rhombohedral Cu₄Rh₂Al₉ (#146) by GGA-PBEsol -> density of states within about 0.4 eV of the Fermi level 0.230 states/eV per atom, energy of mixing from Cu2Al3 and Rh2Al3 in the P-3m1 structure -87.52 meV/atom
monoclinic CaAuInGa (110) surface (#12), slab thickness = 8.2 Å by GGA-PBEsol -> surface energy 1.0 J/m²